First-principles data

With AM05, we obtain for the point defect Ga<sub>Mn</sub> in F<sub>7</sub>K<sub>2</sub>Mn<sub>2</sub>Rb (I4/mmm) (1 of 4 replaced) (remark: not the ground state; doubtful: it includes the strain energy of another functional's geometry) a substitution energy E<sub>sub</sub> of 0.83 eV.
With DFT-HSE06, we obtain for the point defect V<sub>Ga</sub><sup>0</sup> (site 1 of 6) in As<sub>2</sub>Ga<sub>6</sub>P<sub>3</sub>Sb (Cm) (supercell size: 36 atoms, reference: pure elements) (remark: doubtful: it includes the strain energy of another functional's geometry) an energy of formation of 4.68 eV.
Calculations on orthorhombic silver aluminate(100) (8.0-Å-thick slab) with GW (G0W0@PBEsol) yield a theoretical E<sub>g</sub>^dir of 3.346 eV.
With DFT-PBEsol, we obtain for a neutral O interstitial in Y4Si3 (I-43d) (28-atom cell, Si-rich) an energy of formation of -3.68 eV.